First-principles data

the reaction Ru(EtCp)2* + O* → Ru(cyclo[C(CH2CH2)CHCHCHCH])(EtCp)* + OH* on Ru(10-11) by harmonic transition-state theory on rev-vdW-DF2 (remark: this method missed its lab check on barriers) → log10 of the forward rate coefficient in s⁻¹ per surface site at 200 °C, for unit coverages of the reactants -3.0, log10 of the forward rate coefficient in s⁻¹ per surface site at 300 °C, for unit coverages of the reactants -0.4, log10 of the forward rate coefficient in s⁻¹ per surface site at 400 °C, for unit coverages of the reactants 1.4, common logarithm of the rate constant of the back reaction in s⁻¹ per site, at 300 °C and unit coverages -17.5
the gas-phase reaction As(OiPr)3 + H2O → As(OH)(OiPr)2 + iPrOH by ωB97M(2)//PBE0-D3(BJ) (remark: not checked against measurements) → molar enthalpy of reaction, Δ_rH_m, at 298 K 6.6 kJ/mol
amorphous Si3N4 with 4.3 NH2 and 4.3 NH per nm², reaction Mo(C6H6)2 → Mo(C6H6)* + C6H6, 1.16 nm² cell by HSE06-D3(BJ)//r2SCAN+rVV10 (remark: r2SCAN+rVV10 missed its lab check on barriers; a lower path may exist; a structure isn't fully relaxed; its edge-sharing tetrahedra may be unusually reactive; one patch of a glass that a learned potential made; the saddle may be that of another motion; the slab has a lower form) → apparent barrier (transition state vs. separated reactants) 1.08 eV
Si0.5Ge0.5(100)-(2×1) with its dimer atoms each bearing one H, etch step F2(g) → 2 F (together on its neighbour Si), with the surface's Ge-Si and Si-H parted (the first reaction of F2 near the Ge-Si dimer bond of (*Si)2(*SiH)GeH), Ge site, starting bonds (Å): H 1.54, Si 2.40, Si 2.41, Si 2.44, cell 1.22 nm² by r2SCAN+rVV10 (remark: not checked against measurements; one random arrangement of the alloy; other bonds change too) → product energy with respect to the separated reactants -7.53 eV
gaseous RuClBr2, name: dibromochlororuthenium by CCSD(T)//ωB97X-D3(BJ) (remark: not checked against measurements) → vertical ionization energy 9.29 eV, EA_v 3.12 eV, EA (adiabatic) 3.83 eV, VDE (anion) 4.16 eV
InGaZnO4 (P2/m), Zn on Ga's site, with its cations ordered, in its lowest form at each charge by HSEsol (remark: the supercell may bias an open shell's anisotropy; not checked against measurements) → lowest principal value of the defect elastic dipole, q = +1, Fermi energy at the valence-band maximum (expansion positive) 0.7 eV, elastic dipole tensor, middle principal component, q = +1, EF at VBM, positive if the defect expands the lattice 3.0 eV, largest eigenvalue of the defect force-dipole tensor at charge +1, with the Fermi level at the valence band edge (positive when the defect expands the lattice) 3.7 eV
gas-phase dissociative electron attachment e⁻ + FeCp(SiH3)(CO) → Fe(SiH3)(CO) + Cp⁻ by B2GP-PLYP-D3(BJ)//ωB97X-D3(BJ) (remark: not checked against measurements; spin-contaminated) → thermodynamic energy threshold E_thr at 0 K 1.52 eV
gaseous FeBr(CO)4⁻, anion of: bromotetracarbonyliron by ωB97M-V//ωB97X-D3(BJ) → lowest-energy spin multiplicity 1
non-crystalline SiO2 with 4.1 surface OH groups per square nanometer, (1-ethyl-1,4-cyclohexadiene)(ethylbenzene)ruthenium adsorbed on a full inhibitor layer of acetic acid (bound by AcOH + OH* → C2H3O2* + H2O; 3.4 per nm²), less one molecule per cell,, A = 1.45 nm², P = 10 Pa by transition-state theory on HSE06-D3(BJ)//r2SCAN+rVV10 (remark: not checked against measurements; crowded by its periodic images; one patch of a glass that a learned potential made; the slab has a lower form; with estimated vibrations) → log10(equilibrium coverage) of the molecularly adsorbed species at 250 °C, as a fraction of sites and with reactions neglected -7.4
the gas-phase reaction Ru(C2H5)Cp(CO)2 + Si(O)(OSiH3)3 → Ru(CH3CH)Cp(CO)2 + Si(OH)(OSiH3)3, second reactant: a molecular model of a non-bridging oxygen, which is an Si-O radical; surface modeled: silica by r2SCAN-D4//ωB97X-D3(BJ) (remark: not checked against measurements) → H(products) − H(reactants) at 298 K -108.3 kJ/mol
isolated Ag adatom on one pseudomorphic Ag layer grown on W(110) by r2SCAN+rVV10 (remark: this method missed its lab check on metal adatoms; the clean slab's structure differs between functionals; the added element's arrangement is assumed) → adsorption energy relative to the free atom (negative = bound) -2.722 eV
gaseous LaCl2(OMe)⁻, doublet, anion of: dichloro(methoxo)lanthanum by ωB97X-D3(BJ) → q_Hirshfeld(La) 0.27 e, Hirshfeld charge q(Cl) per atom -0.43 e, Hirshfeld charge on the methoxy ligand -0.40 e, Hirshfeld ρs(La) 0.95, Hirshfeld spin population on each Cl atom 0.01, Hirshfeld spin population of the methoxide ligand 0.02
Zr vacancy on Si-terminated C49 ZrSi2(021), unreconstructed surface by RPBE + transition-state theory with r2SCAN vibrations (remark: the same calculation in r2SCAN missed its lab check on pure metals' adatoms; its lowest form is Si vacancy plus Si on Zr's site; a lower path may exist; a lower form of the defect may exist; another, rearranged cut of this plane is lower; this ideal face wouldn't be stable in equilibrium; an unusually large prefactor, for which the harmonic approximation is untested) → lg D_defect (D in cm²/s, 300 °C, ⊥ [100]) -34.1, log10 of the surface-layer thickness–diffusivity product for mass transport (δD, cm^3 s^-1), 100 °C, across [100], at exact stoichiometry -72.0, log10 of the surface-layer thickness–diffusivity product for mass transport (δD, cm^3 s^-1), 300 °C, across [100], at exact stoichiometry -49.6, log10 of the surface-layer thickness–diffusivity product for mass transport (δD, cm^3 s^-1), 400 °C, across [100], at exact stoichiometry -43.5
NH3(ads) → NH2(ads) + H(ads) on the Ir(111) surface by r2SCAN+rVV10//rev-vdW-DF2 (remark: not checked against measurements) → surface reaction energy ΔE, each adsorbate in its own cell 0.25 eV
MoBr on Mo(111) by rev-vdW-DF2 → q_ads (Bader) -0.43 e, ΔΦ_ads at an area of 1.2 nm² per adsorbate 0.20 eV, top harmonic vibrational frequency of the adsorbed species 230 cm-1
bare Co(0001) slab, MoO2Br2 adsorbed, A = 0.84 nm², P = 10 Pa by transition-state theory on optB88-vdW//r2SCAN+rVV10 (remark: not checked against measurements; the adsorbed molecule has a nearly broken bond) → log10(equilibrium coverage) of the molecularly adsorbed species at 250 °C, as a fraction of sites and with reactions neglected 0.0
rutile titanium dioxide (P42/mnm, No. 136), silicon at the titanium position by DD-RSH-CAM (remark: a charge may not be stable) → ZPL (e⁻ capture at q = +1) 3.00 eV, lattice relaxation energy for electron capture by the +1 charge state 1.49 eV, average phonon energy for electron capture in charge state +1 63 meV, lower limit of the Huang-Rhys parameter for electron capture at q = +1 23.7, classical barrier height Eb for radiationless electron capture at defect charge +1 0.38 eV, PL peak position for radiative electron capture by the +1 charge state 1.51 eV
gaseous Ru(OMe)3⁺, triplet, cation of: trimethoxoruthenium by B2GP-PLYP-D3(BJ)//ωB97X-D3(BJ) (remark: the singlet is spin-contaminated, so the true gap may differ much) → singlet energy relative to the triplet (without ZPE) 0.31 eV
gas-phase reaction CrO2(OiPr)2 → CrO2H(OiPr) + Me2CO by ωB97M(2)//PBE0-D3(BJ) (remark: not checked against measurements) → molar enthalpy of reaction, Δ_rH_m, at 298 K 145.0 kJ/mol
an O vacancy near the interface of amorphous Al2O3 on amorphous InGaZnO4, 1.6 Å into the amorphous InGaZnO4 from interface 2, total charge 0, reaction: the O vacancy + H2 → 2 H on its cations by HSE06 (remark: one path at one site in one model; not checked against measurements) → initial-state energy on the reaction path, measured from the bare neutral site and isolated H2 0.73 eV, transition-state energy, ETS, with the bare neutral site and H2 in the gas phase as the energy zero 2.07 eV, final-state energy relative to the isolated neutral site and gas-phase H2 1.09 eV
wurtzite GaN with Er on 33.3% of the cation sites, stress-free, one quasi-random Ga32Er16N48 cell, single domain by r2SCAN+rVV10 (remark: this method missed its lab check) → 33 component of the piezoelectric strain tensor d 15.3 pm/V, 31 component of the piezoelectric strain tensor d -6.6 pm/V, 15 component of the piezoelectric strain tensor d -5.1 pm/V, film piezoelectric modulus d33,f under substrate clamping, along c 8.16 pm/V
amorphous-phase In2O3, In atom (neighbours O at 2.06, 2.13, 2.13, 2.23 and 2.51 Å; H at 1.79 Å; nearest metal In at 3.16 Å; 1.79 Å from the defect) at interstitial H (charge -1; as H on metal; nearest metals In at 1.8 Å, In at 1.9 Å, In at 2.8 Å, In at 2.9 Å and In at 3.5 Å) by LAK ΔSCF on r2SCAN geometries (remark: not checked against measurements; a learned potential made the glass; usually not the lowest form at this charge; without the cell's charged background, about 0.2 eV higher per unit of positive charge) → core-electron binding energy shift ΔCEBE of In 3d from the In mean in the defect-free film -0.28 eV
a-InGaZnO (In:Ga:Zn = 1:1:2), O atom (neighbours Zn at 1.99 Å (which has 4 O), Ga at 2.00 Å (4 O), Zn at 2.09 Å (4 O), In at 2.17 Å (4 O); 2.26 Å from the defect) at an O vacancy (charge +1; the missing O was bonded to 2 In and 1 Ga; nearest metals Ga at 1.8 Å, In at 2.2 Å, In at 2.2 Å, Ga at 3.3 Å and Ga at 3.5 Å) by r²SCAN (remark: not checked against measurements; a learned potential made the glass; it may ionize in a larger cell; this form is never the stable one in HSE06) → ¹⁷O isotropic hfcc -87.0 MHz, smallest-magnitude principal component of the oxygen-17 hyperfine interaction -77.0 MHz, intermediate-magnitude principal value of the ¹⁷O hyperfine tensor -78.0 MHz, largest-magnitude ¹⁷O A-tensor principal component -106 MHz
AlN(0001) with 0.75 ML NH2 + 0.25 ML NH3 on the surface Al atoms, reaction N-H* + Ru(EtCp)(dmpd) → N-Ru(EtCp)* + Hdmpd (Ru(EtCp)(dmpd) = (2,4-dimethylpentadienyl)(ethylcyclopentadienyl)ruthenium), A = 1.00 nm², P = 10 Pa by transition-state theory on HSE06-D3(BJ)//r2SCAN+rVV10 (remark: r2SCAN+rVV10 missed its lab check on sticking probabilities; a higher saddle may lie on the way; crowded by its periodic images; the polar slab has an unscreened field) → Arrhenius activation energy of the surface reaction starting from the adsorbed state at 250 °C 2.97 eV, log10 k_fwd (k_fwd in s⁻¹, adsorbed reactant) at 250 °C -15.9, lg(k_rev/s⁻¹), T = 250 °C 7.5, log10 of the probability of reaction per gas-surface collision at 250 °C -26.7
vapor-phase conversion of Pt(CH3)2 into PtH(CH3)2I via HI oxidative addition by ωB97M-V//ωB97X-D3(BJ) (remark: this method missed its lab check on transition metals' reaction enthalpies) → H(products) − H(reactants) at 298 K -122.7 kJ/mol, ΔG of reaction at 100 °C and 1 bar -72.0 kJ/mol, ΔG of reaction at 200 °C and 1 bar -57.8 kJ/mol, ΔG of reaction at 300 °C and 1 bar -43.6 kJ/mol, ΔG of reaction at 400 °C and 1 bar -29.4 kJ/mol
BaCu8As4 (I4/m, No. 87), relaxed using the r2SCAN functional by HSE06 → average Fermi velocity 6.29 ×10⁵ m/s
abstraction reaction MoCl5 + SiCl3 → MoCl4 + SiCl4 in the gas phase by ωB97X-D3(BJ) → reaction entropy ΔSr (298 K, 1 bar) -24.5 J/(mol K), vibrational zero-point term in ΔrH 1.2 kJ/mol
rhodium aluminide (Pm-3m, No. 221), boron interstitial, P_B2H6 = P_H2 = 1 bar, solid solution only, compounds not considered by RPBE on rescaled r2SCAN geometries (remark: not checked against measurements) → log₁₀ solubility of B (B/host atomic ratio) at 100 °C -42.6, log₁₀ solubility of B (B/host atomic ratio) at 400 °C -21.3, log₁₀ solubility of B (B/host atomic ratio) at 800 °C -11.3
cuprous oxide (Pn-3m, No. 224), lithium interstitial, in the energetically most favorable arrangement on its migration route by PBEsol (remark: not checked against measurements) → lowest principal value of the defect elastic dipole, q = +1, Fermi energy at the valence-band maximum (expansion positive) -9.2 eV, elastic dipole tensor, middle principal component, q = +1, EF at VBM, positive if the defect expands the lattice -8.4 eV, largest eigenvalue of the defect force-dipole tensor at charge +1, with the Fermi level at the valence band edge (positive when the defect expands the lattice) -5.7 eV
β-gallium oxide, cobalt at the gallium position, charge +1, spin 1/2, on the Ga site with 6 O at a mean 2.00 Å, about Cs symmetry, nucleus: O with 1 Co at 1.84 Å and 2 Ga at 1.88 Å, 1.84 Å from the atom with the most spin by HSE06 → ¹⁷O hyperfine coupling (Axx + Ayy + Azz)/3 -8.59 MHz, oxygen-17 anisotropic hyperfine constant b, defined by A∥ = a + 2b -16.9 MHz, e²qQ/h for ¹⁷O 6.37 MHz, nuclear quadrupole coupling asymmetry η 0.83, ∫(ρ↑ − ρ↓) dV over the atom's Voronoi cell 0.064 electrons, integrated s spin density inside the atomic PAW sphere 0.001 electrons
gas-phase reaction Hf(CH3O)(MeCp)2(CH3) + cyclo[OSiH2OSiH2] → Hf(OSiH2OSiH2OCH3)(MeCp)2(CH3), second reactant: a molecular model of a siloxane ring of two Si; surface modeled: silica by ωB97X-D3(BJ) → first reactant's reacting Hf–O bond length 1.95 Å, BO_Mayer(Hf–O) of the reacting bond in reactant 1 1.03, Hirshfeld charge q_Hf in reactant 1 0.56 e, length of the silicon–oxygen bond that reacts in the second reactant 1.68 Å, MBO of the reacting Si–O bond in reactant 2 1.06, Hirshfeld charge of the reacting Si atom in the second reactant 0.5 e
amorphous GaZnO_x (Ga/Zn = 1/5), O atom (bonded to 4 Zn at 1.91 to 2.04 Å), quenched structure 2, no defects by LAK on r2SCAN geometries (remark: such values missed their lab check; a learned potential made the glass) → ¹⁷O quadrupolar coupling constant C_Q 1.97 MHz